When an isolated sheet of NbW$_{3}$S$_{8}$ (space group Pm) (1 layer) is calculated with v2-sregTM, the DOS near E$_{F}$ (about ±0.2 eV) is 0.287 states/eV per atom.
When a (101)-oriented surface of TaNbC$_{2}$ (space group I4$_{1}$/amd) (8.0 Å film) is calculated with r2SCAN, the DOS near E$_{F}$ (about ±0.2 eV) is 0.350 states/eV per atom.
When Co$_{4}$PtNi$_{4}$ (space group I4/mmm) is calculated with PBEsol, the DOS near E$_{F}$ (about ±0.2 eV) is 0.954 states/eV per atom, the spin polarization near E$_{F}$ is -62.06 %, the G$_{VRH}$ is 114.7 GPa, the Hill-averaged Young's modulus is 296.9 GPa, the elastic stiffness c11 is 427.6 GPa and the elastic stiffness c12 is 105.2 GPa.
When a (101)-oriented surface of WMo$_{4}$Si$_{3}$ (space group I4/mcm) (6.6 Å film) is calculated with MVS, the DOS near E$_{F}$ (about ±0.2 eV) is 0.730 states/eV per atom.